Task: estimate the r2SCAN result for RhTi2 (space group Cmcm, no. 63).
Answer: Ti 3d PDOS per atom integrated over occupied states 2.9, occupied Ti 3d band center relative to the Fermi level -1.86 eV, Rh 4d PDOS per atom integrated over occupied states 8.3 and occupied Rh 4d band center relative to the Fermi level -3.54 eV

Task: estimate the r2SCAN result for Os4CeB4 (space group P4_2/n, no. 86).
Answer: Ce 5d PDOS per atom integrated over occupied states 2.2, occupied Ce 5d band centre relative to the VBM -3.06 eV, Ce 4f PDOS per atom integrated over occupied states 1.1, occupied Ce 4f band centre relative to the VBM -0.57 eV, Os 5d PDOS per atom integrated over occupied states 6.8 and occupied Os 5d band centre relative to the VBM -3.53 eV

Q: What does r2SCAN+rVV10 give for La6As3TeSe2 (space group C2/m, no. 12)?
A: The La 5d PDOS per atom integrated over occupied states is 2.0, the La 4f PDOS per atom integrated over occupied states is 0.2, the occupied La 4f band center relative to the Fermi level is -2.31 eV, the As 4s PDOS per atom integrated over occupied states is 1.5, the occupied As 4s band center relative to the Fermi level is -10.59 eV and the As 4p PDOS per atom integrated over occupied states is 3.7.

Task: estimate the r2SCAN result for Y2Ir2Ge (space group C2/c).
Answer: Ge 4p PDOS per atom integrated over occupied states 2.9 and occupied Ge 4p band center relative to the Fermi level -3.75 eV

Q: What does r2SCAN give for Bi3LaO4Cl4 (space group Amm2, no. 38)?
A: The La 5d PDOS per atom integrated over occupied states is 1.2, the occupied La 5d band centre relative to the VBM is -2.35 eV, the La 4f PDOS per atom integrated over occupied states is 0.2, the occupied La 4f band centre relative to the VBM is -1.51 eV, the Bi 6s PDOS per atom integrated over occupied states is 1.8 and the occupied Bi 6s band centre relative to the VBM is -8.01 eV.

Task: estimate the r2SCAN result for RhAgTeO6 (space group P-31c, no. 163).
Answer: Ag 4d PDOS per atom integrated over occupied states 9.5, occupied Ag 4d band center relative to the Fermi level -2.36 eV, Rh 4d PDOS per atom integrated over occupied states 6.9, occupied Rh 4d band center relative to the Fermi level -3.48 eV, Te 5s PDOS per atom integrated over occupied states 0.8 and occupied Te 5s band center relative to the Fermi level -10.13 eV

Task: estimate the r2SCAN+U result for K2PtNp3O12 (space group R-3m).
Answer: K 3p PDOS per atom integrated over occupied states 6.0, occupied K 3p band centre relative to the VBM -12.95 eV, Pt 5d PDOS per atom integrated over occupied states 7.4, occupied Pt 5d band centre relative to the VBM -3.74 eV, Np 6d PDOS per atom integrated over occupied states 1.6 and occupied Np 6d band centre relative to the VBM -3.72 eV

Task: estimate the r2SCAN result for Mg2NiGe2 (space group C2/m).
Answer: Ni 3d PDOS per atom integrated over occupied states 9.0, occupied Ni 3d band center relative to the Fermi level -2.28 eV, Ge 4s PDOS per atom integrated over occupied states 1.6, occupied Ge 4s band center relative to the Fermi level -9.03 eV, Ge 4p PDOS per atom integrated over occupied states 3.6 and occupied Ge 4p band center relative to the Fermi level -3.45 eV

Task: estimate the r2SCAN result for Ag4Te2Se (space group C2/m, no. 12).
Answer: Se 4p PDOS per atom integrated over occupied states 4.9 and occupied Se 4p band center relative to the Fermi level -3.08 eV

Q: What does r2SCAN give for WN (space group Pnma, no. 62)?
A: The W 5d PDOS per atom integrated over occupied states is 4.3, the occupied W 5d band center relative to the Fermi level is -4.24 eV, the N 2p PDOS per atom integrated over occupied states is 4.1 and the occupied N 2p band center relative to the Fermi level is -6.45 eV.

Task: estimate the r2SCAN+U result for PdCu3Rb2F12 (space group R-3m, no. 166).
Answer: F 2p PDOS per atom integrated over occupied states 5.7 and occupied F 2p band centre relative to the VBM -2.89 eV

Task: estimate the r2SCAN+U result for URb3Cl7 (space group Cm, no. 8).
Answer: Rb 4p PDOS per atom integrated over occupied states 6.0, occupied Rb 4p band centre relative to the VBM -9.49 eV, U 6d PDOS per atom integrated over occupied states 2.1, U 5f PDOS per atom integrated over occupied states 2.7, occupied U 5f band centre relative to the VBM -0.73 eV and Cl 3p PDOS per atom integrated over occupied states 5.5